Crystal, Case, Theory, Remark, Result
bare Cu(111), "ordered monolayer of the alkyne C14H26 (R-C≡CH → RCC* + ½ H2, R = dodecyl)", rev-vdW-DF2, "not checked against measurements; a small difference, which magnifies errors", "reaction energy per added molecule (on going from 3.64 to 4.55 per nm², negative if favourable) -1.5 eV; reaction energy per added molecule (on going from 4.55 to 5.21 per nm², negative if favourable) -1.5 eV"
"Si(100)-(2×1), with one H on each dimer atom", "inhibitor layer of acetic acid (bound by AcOH + H* → C2H3O2* + H2), 1.18 nm² cell", r2SCAN+rVV10, this method missed its lab check on layers' densities and losses; this layer may not form, reaction energy per added molecule (from 5.1 to 5.9 per nm²) -0.69 eV; reaction energy per added molecule (from 5.9 to 6.8 per nm²) -0.77 eV
bare (0001)-oriented cobalt surface, "ordered monolayer of the carboxylic acid C13H26O2 (R-COOH → RCOO* + ½ H2, R = dodecyl)", optB88-vdW on rev-vdW-DF2 geometries, "not checked against measurements; a small difference, which magnifies errors", "reaction energy per added molecule (on going from 3.81 to 4.76 per nm², negative if favourable) -2.7 eV; reaction energy per added molecule (on going from 4.76 to 5.44 per nm², negative if favourable) -2.3 eV"
"Mo (110), bare", "inhibitor layer of bis(dimethylamino)dimethylsilane (bound by SiMe2(NMe2)2 → SiC6H17N2* + ½ H2), 1.54 nm² cell", r2SCAN+rVV10, this method missed its lab check on layers' densities and losses; its electronic state is in doubt; the full layer is bonded otherwise than a lone molecule, reaction energy per added molecule (from 2 to 2.6 per nm²) 0.67 eV
amorphous HfO2 bearing 6.7 fluorine atoms per square nanometer, "inhibitor layer of butanethiol (bound by BuSH + F* → C4H9S* + HF), 1.19 nm² cell", rev-vdW-DF2//r2SCAN+rVV10, r2SCAN+rVV10 missed its lab check on layers' densities and losses; one patch of a glass that a learned potential made; sensitive to the site; the slab has a lower form; this layer may not form, reaction energy per added molecule (from 0 to 0.8 per nm²) 0.11 eV; reaction energy per added molecule (from 0.8 to 1.7 per nm²) 0.25 eV; reaction energy per added molecule (from 1.7 to 2.5 per nm²) 0.21 eV; reaction energy per added molecule (from 2.5 to 3.3 per nm²) 0.68 eV
bare rutile TiO2(110), "ordered monolayer of the thiol C8H18S (R-SH → RS* + H*, R = octyl, H* on a surface anion)", BEEF-vdW on rev-vdW-DF2 geometries, "not checked against measurements; sensitive to the slab's thickness; a small difference, which magnifies errors; at one density or more, not every molecule is bonded to the surface; at one density or more, protons moved, so the layer isn't quite the equation's product", "reaction energy per added molecule (on going from 3.49 to 5.23 per nm², negative if favourable) -0.6 eV"
clean (100) facet of TiN, "ordered monolayer of the thiol C18H38S (R-SH → RS* + ½ H2, R = octadecyl)", rev-vdW-DF2, "not checked against measurements; a small difference, which magnifies errors", "reaction energy per added molecule (on going from 3.20 to 3.74 per nm², negative if favourable) -2.1 eV; reaction energy per added molecule (on going from 3.74 to 4.48 per nm², negative if favourable) -3.3 eV"
amorphous Al2O3 with 7.2 OH per nm², "inhibitor layer of (3-aminopropyl)triethoxysilane (bound by APTES + OH* → SiC9H22NO3* + H2O), 1.11 nm² cell", HSE06-D3(BJ)//r2SCAN+rVV10, r2SCAN+rVV10 missed its lab check on layers' densities and losses; another form of the layer is likelier; one patch of a glass that a learned potential made; some protons have moved; the slab has a lower form, reaction energy per added molecule (from 0 to 0.9 per nm²) -0.93 eV; reaction energy per added molecule (from 0.9 to 1.8 per nm²) -0.56 eV